Computed values

We ran r2SCAN+rVV10 on VLaSb₃ [#57] and found that its mean Bader charge (La) is 1.50 e, its mean Bader charge (V) is 0.84 e and its mean Bader charge (Sb) is -0.78 e. We ran r2SCAN+rVV10 on MgBa₂Cl₆ [#14] and found that its mean Bader charge (Ba) is 1.62 e, its mean Bader charge (Mg) is 1.73 e and its mean Bader charge (Cl) is -0.83 e. When Al₂ZnSr₂ [#71] is calculated with DFT-r2SCAN, the mean Bader charge (Sr) is 1.24 e, the mean Bader charge (Zn) is -1.31 e and the mean Bader charge (Al) is -0.58 e. When LuCsP₂O₇ [#14] is calculated with DFT-r2SCAN, the mean Bader charge (Cs) is 0.91 e, the mean Bader charge (Lu) is 2.33 e, the mean Bader charge (P) is 3.88 e and the mean Bader charge (O) is -1.57 e. We ran r2SCAN+U on TaMnO₄ [#13] and found that its mean Bader charge (Mn) is 1.91 e, its mean Bader charge (Ta) is 3.02 e and its mean Bader charge (O) is -1.23 e. When BaPdBi3 [Pmn21] is calculated with r2SCAN+rVV10, the mean Bader charge (Ba) is 1.25 e, the mean Bader charge (Pd) is -0.62 e and the mean Bader charge (Bi) is -0.21 e. When Rb4CrSe4 [P42/nmc] is calculated with r2SCAN+rVV10, the mean Bader charge (Rb) is 0.80 e, the mean Bader charge (Cr) is 1.22 e and the mean Bader charge (Se) is -1.10 e. When C₁₃H₁₅NO₆ [#2] is calculated with r2SCAN+rVV10, the mean Bader charge (C) is 0.39 e, the mean Bader charge (H) is 0.24 e, the mean Bader charge (O) is -1.25 e and the mean Bader charge (N) is -1.17 e. When Ga₄Sc₃La₂ [#14] is calculated with DFT-r2SCAN, the mean Bader charge (La) is 1.30 e, the mean Bader charge (Sc) is 1.45 e and the mean Bader charge (Ga) is -1.74 e. We ran r2SCAN+rVV10 on AlMnAg₂Se₄ [#82] and found that its mean Bader charge (Ag) is 0.36 e, its mean Bader charge (Mn) is 1.13 e, its mean Bader charge (Al) is 2.22 e and its mean Bader charge (Se) is -1.02 e. When SnVNi₂ [#12] is calculated with DFT-r2SCAN, the mean Bader charge (Ni) is -0.57 e, the mean Bader charge (V) is 1.03 e and the mean Bader charge (Sn) is 0.10 e. When Al₄CuPdSc₂ [#38] is calculated with DFT-r2SCAN, the mean Bader charge (Sc) is 1.51 e, the mean Bader charge (Pd) is -3.44 e, the mean Bader charge (Cu) is -2.55 e and the mean Bader charge (Al) is 0.74 e. We ran DFT-r2SCAN on SrMgGa2Al [I-4m2] and found that its mean Bader charge (Sr) is 1.35 e, its mean Bader charge (Mg) is 1.47 e, its mean Bader charge (Ga) is -1.66 e and its mean Bader charge (Al) is 0.51 e. We ran DFT-r2SCAN on Ga₄IrRh₃La₂ [#115] and found that its mean Bader charge (La) is 1.63 e, its mean Bader charge (Rh) is -1.02 e, its mean Bader charge (Ir) is -1.19 e and its mean Bader charge (Ga) is 0.25 e. We ran DFT-r2SCAN on Sn₄Zn₃IrSr₂ [#115] and found that its mean Bader charge (Sr) is 1.40 e, its mean Bader charge (Ir) is -1.28 e, its mean Bader charge (Zn) is -0.15 e and its mean Bader charge (Sn) is -0.27 e. When Sc3In3TiS8 [R-3m] is calculated with DFT-r2SCAN, the mean Bader charge (Sc) is 1.85 e, the mean Bader charge (In) is 0.76 e, the mean Bader charge (Ti) is 1.88 e and the mean Bader charge (S) is -1.21 e.